DFT results

lutetium scandium oxide (LuScO2) (#166) was studied in r²SCAN, where its calculated density equals 6.60 g/cm3, its decomposition energy (negative if stable) equals 79 meV/atom, its cohesion energy equals 6.65 eV per atom and its D(EF) equals 0.18 per eV per atom.
Within r²SCAN+rVV10, B3 beryllium telluride is found to have an elongation of the equilibrium crystal habit of 1, a Wulff shape flatness of 1, a weighted surface energy γ̄ (Wulff shape) of 0.589 J/m2, an E_f of a 5 nm nanoparticle of -0.352 eV per atom and a sphericity of the Wulff shape of 0.90.
The (101) face of CaSbS2Br (#62) was studied in r²SCAN+rVV10, where its IP equals 6.25 eV.
The (001) surface of Ta2W (I4/mmm) was studied in r²SCAN, where its electron work function equals 3.97 eV.